Calculated properties

1. layered hexagonal ZnO doped with 25 cat% Be, held flat, on a wurtzite-phase (0001) template at 0% epitaxial strain, single quasirandom Zn36Be12O48 supercell: LDA (remark: not checked against measurements) energy relative to the wurtzite film 257.2 meV per formula unit
2. gas-phase ion-pair formation e⁻ + IrCp(CO)(thf) → IrCp(thf)⁻ (as loosely held pieces) + CO⁺ + e⁻, thf: tetrahydrofuran: ωB97M-V//ωB97X-D3(BJ) (remark: not checked against measurements; a ground state's spin is unsure) thermochemical threshold energy at 0 K 16.70 eV
3. bismuth-doped In2O3 (Ia-3) containing 9.5×10²⁰ cm⁻³ of substitutional Bi_In (3.12% of that sublattice), charge-neutral periodic doping, site bonded to 6 oxygen atoms, cell fixed to the undoped r2SCAN lattice, dopant site symmetry -3, no spin-orbit interaction: HSE06 on r2SCAN geometries (remark: not checked against measurements; another form is close in energy, and other methods may prefer it; the conduction band edge is ill-defined) shift on doping of the lowest level into which the conduction band edge splits -1.577 eV, spectral weight of the lowest level into which the conduction band edge splits 28 %, shift on doping of the second-lowest level into which the conduction band edge splits 0.405 eV, spectral weight of the second-lowest level into which the conduction band edge splits 71 %
4. adsorbate-free Co(0001), B atom (in BH2; bonded to 2 H, and to 3 Co of the surface) of the adsorbed product of the step BH3 → BH2* + H*, surface concentration Γ = 1.19 nm⁻²: PBEsol ΔSCF on r2SCAN+rVV10 geometries (remark: its lab check passed, but had no case like this; the product may have lower forms) core-level B 1s binding energy (from the Fermi level, calibrated to one measured line) 188.42 eV
5. gaseous Al(tBu)3, name: tris(tert-butyl)aluminium: binary-encounter-Bethe (BEB) theory on G0W0 levels//ωB97X-D3(BJ) (remark: not checked against measurements) total electron-impact ionization cross section at 10 eV 0.567 Å², total electron-impact ionization cross section at 12 eV 1.70 Å², total electron-impact ionization cross section at 15 eV 5.81 Å², total electron-impact ionization cross section at 20 eV 15.2 Å², total electron-impact ionization cross section at 30 eV 28.3 Å², total electron-impact ionization cross section at 50 eV 38.2 Å²
6. isolated slab with 8 metal-atom layers built from bulk P42/nmc ZrO2 in the (100) orientation, top and bottom surfaces each with 3 additional O bonded as peroxide per 37 Å² in-plane cell, indices in the 3.6 × 3.6 × 5.2 Å basis: r2SCAN+rVV10 (remark: not checked against measurements; it may have no barrier to the lower form; only metastable) spacing between cation layers 1 and 2 (counted from the face with the higher vacuum level) 1.681 Å, spacing between cation layers 2 and 3 (counted from the face with the higher vacuum level) 1.862 Å, spacing between cation layers 3 and 4 (counted from the face with the higher vacuum level) 1.791 Å, spacing between cation layers 4 and 5 (counted from the face with the higher vacuum level) 1.786 Å, spacing between cation layers 5 and 6 (counted from the face with the higher vacuum level) 1.818 Å, spacing between cation layers 6 and 7 (counted from the face with the higher vacuum level) 1.832 Å
7. zinc blende AlN with C on 2.08% of the anion sites and O on 2.08% of the anion sites, no external stress, supercell composition Al48CN46O: PBEsol (remark: not checked against measurements) lattice constant a 4.381 Å
8. ZnSe:As (F-43m, [As] = 1.4×10²¹ cm⁻³, 6.25% of the Se sublattice), periodically repeated neutral dopants, lattice constants fixed at the undoped r2SCAN values, no SOC: HSE06 on r2SCAN geometries (remark: not checked against measurements) shift of the valence band edge on doping (aligned at the host's cores) 0.315 eV, spectral weight kept by the valence band edge 81 %, share of the valence band edge on As 16 %, shift of the conduction band edge on doping (aligned at the host's cores) 0.128 eV, spectral weight kept by the conduction band edge 99 %, share of the conduction band edge on As 3.1 %
9. amorphous indium gallium oxide with an atomic In:Ga ratio of 2:1, O atom (bonded to 4 In at 2.08 to 2.24 Å), defect-free, melt-quenched sample 3: HSE06 on r2SCAN geometries (remark: such values missed their lab check; a learned potential made the glass) quadrupole coupling C_Q of ¹⁷O 2.41 MHz
10. uncovered TiN(100) substrate, one impact of a neutral 5 eV Cl atom, normal impact, 0.1 Å off the highest Ti site, straight-line path 0.10 Å from an Ti 0.2 Å beneath the top and 0.10 Å from an N 2.2 Å beneath the top, slab temperature 0 K, depth zero at the host's top atom, positive beneath and negative above it: r2SCAN molecular dynamics (remark: the total energy wasn't well conserved; one trajectory, not a mean) kinetic energy of the slab (at 1.3 fs) 0.00 eV, kinetic energy of the slab (at 10.8 fs) 0.11 eV, kinetic energy of the slab (at 20 fs) 0.25 eV, kinetic energy of the slab (at 31.2 fs) 1.31 eV, kinetic energy of the slab (at 39.2 fs) 4.82 eV, kinetic energy of the slab (at 57 fs) 1.14 eV
11. Zr on Mo's site beside O on S's site in free-standing monolayer 2H-MoS2: rev-vdW-DF2 (remark: a lower bound, as the guest's own compounds aren't counted; not checked against measurements) formation energy when neutral (Mo-rich, with Zr from hcp Zr and O from O2 gas) -3.49 eV, formation energy when neutral (S-rich, with Zr from hcp Zr and O from O2 gas) -4.83 eV
12. NO on fluorinated anatase TiO2(101) (5.2 terminal and 5.2 bridging F per nm²), adsorbed without dissociation, 0.86/nm²: r2SCAN+rVV10 (remark: not checked against measurements; the gap nearly closes, so it's sensitive to the cell and method) adsorption energy (negative if bound) -0.40 eV
13. amorphous SiO2 surface carrying 4.1 × 10¹⁴ OH/cm², those unreacted O-H bonds that were held in place (1 per cell) around the step O-H* + O-HfCl3* → (O)2HfCl2* + HCl (earlier: HfCl4 binds at O-H and loses Cl as HCl), cell area 1.5 nm²: finite-field PBEsol (remark: not checked against measurements; one small patch, and a learned potential made the glass; each bond is taken as a local mode) summed infrared intensity of their stretches (before the step, field normal to the surface) 0.0 km/mol
14. added argon atom in amorphous TiSi, mean across supercells: r2SCAN on a learned potential's geometries (remark: a learned potential made the glass; too high, as those sites weren't relaxed in DFT) median energy of its other sites above the most stable 2.64 eV
15. the gas-phase protolysis SiCl3OH + H2O → SiCl2(OH)2 + HCl: r2SCAN-D4//ωB97X-D3(BJ) reaction enthalpy at 298 K -22.8 kJ/mol
16. adsorbate-free Au(111), gain peak (mostly the antisymmetric C-H stretch of CH3 bonded to Si) in the infrared difference spectrum (after less before, reacting groups only, field normal to the surface, 20 cm-1 line width) of the step SiMe3(NMe2) → SiMe3* + NMe2*, cell area 1.2 nm²: r2SCAN+rVV10 (remark: not checked against measurements; the real surface's full reconstruction is left out; the product may have lower forms) infrared intensity gained (per cell, as that of one line of the same height) 13 km/mol
17. PH3 adsorption on the bare tetragonal-phase SrTiO3(001) slab, TiO2 termination, adsorbed without dissociation, 0.83/nm²: r2SCAN+rVV10 (remark: the real surface's reconstruction is left out) deformation energy of the surface 0.08 eV, deformation energy of the adsorbate 0.05 eV, interaction energy of the deformed adsorbate and surface -0.81 eV, nonlocal dispersion term of the adsorption energy -0.16 eV, zero-point energy change on adsorption 0.08 eV, highest harmonic wavenumber of the adsorbate 2467 cm-1
18. interstitial hydrogen close to the interface of o-HfO2(100) with amorphous Al2O3, 1.5 Å into the orthorhombic HfO2 from interface 1, bonded to 1 Hf + 1 O at charge +1, bonded to 2 Hf at charge -1: HSE06 (remark: one site in one model; this method missed its lab check; includes rebonding) mass-weighted displacement ΔQ between the charge states (+1/-1) 11.0 amu^½ Å
19. amorphous In-Ga oxide (In:Ga = 3:1), O atom (bonded to 4 In; 2.58 Å from the defect) at an O vacancy with one H 3.7 Å away (charge -1; as H on metal; the missing O was bonded to 2 In and 1 Ga; the metals nearest to the vacant site are In at 2.0 Å, In at 2.0 Å, In at 3.4 Å, In at 3.4 Å and In at 3.5 Å): HSE06 on r2SCAN geometries (remark: such values missed their lab check; a learned potential made the glass; metals trap two of the electrons, and in HSE06 such forms are almost never as stable as charge +1) quadrupole coupling C_Q of ¹⁷O -2.04 MHz
20. bond-breaking step Ir(CH2CHCH2)3* → Ir(CH2CHCH2)2(CH2CHCH)* + hydrogen adatom on iridium (111) with a preadsorbed NH density of 3.7 nm⁻², surface cell area 1.61 nm²: harmonic transition-state theory on r2SCAN+rVV10//rev-vdW-DF2 (remark: the same calculation in rev-vdW-DF2 missed its lab check on clean surfaces' barriers; the layer rearranges into a lower form than its reference; counts from the reactant's rearranged layer; the top may be too high, as its layer is in a higher form than the reactant's; the search may have missed a lower arrangement of the layer; the barrier may be far too high, as the top wasn't joined to the reactant; the barrier may be too low, as DFT didn't follow the whole path; no saddle, as the path falls straight to the products; may be too fast, as any rise to the separated fragments isn't counted) log10 of the forward rate constant in s⁻¹ (200 °C) 8.0, log10 of the forward rate constant in s⁻¹ (300 °C) 8.8, log10 of the forward rate constant in s⁻¹ (400 °C) 9.4
21. monoclinic HfO2 [P21/c], Ti incorporated on the Hf sublattice paired with S incorporated on the O sublattice, charge +4, at a 3-fold site of O, C1 symmetry, local vibrational mode: the highest of 2, mainly a stretch of O-S: HSE06 at r2SCAN's lattice (remark: its lab check passed, but had no case like this) harmonic wavenumber 966 cm-1
22. Ta(OH)2Br3···H2O precursor complex on the gas-phase protolysis pathway to Ta(OH)3Br2 + HBr, multiplicity = 1: ωB97M-V//ωB97X-D3(BJ) (remark: not checked against measurements) enthalpy at 298 K relative to the separated reactants -76.1 kJ/mol
23. chd adsorbed on Ru(0001) precovered with 1.9 (Cp) per nm², 1.59 nm² cell, chd: 1,3-cyclohexadiene: r2SCAN+rVV10//rev-vdW-DF2 (remark: the same calculation in rev-vdW-DF2 missed its lab check on clean surfaces) adsorption energy (negative if bound) -2.42 eV
24. a-Si:H with C_H = 10 at.% (simulation cell: H12Si108), reaction Si-H + CH3OH → Si-OCH3 + H2 of one molecule with one Si-H bond, at a 1.5 Å bond chosen as representative, where the Si under attack has one H neighbor at 1.50 Å and three Si at 2.38, 2.39 and 2.41 Å, and the leaving H is bound to 1 Si: transition-state theory on r2SCAN+rVV10 (remark: not checked against measurements; a learned potential made the glass; no tunnelling or back reaction) log10 of the prefactor in s⁻¹ (including the zero-point term, 25 °C) 13.7, log10 of the rate constant in s⁻¹ (once the molecule is beside the bond, 400 °C) -6.1, log10 of the prefactor in s⁻¹ (including the zero-point term, 400 °C) 12.6, log10 of the rate constant in s⁻¹ (once the molecule is beside the bond, 900 °C) 1.5, log10 of the prefactor in s⁻¹ (including the zero-point term, 900 °C) 12.2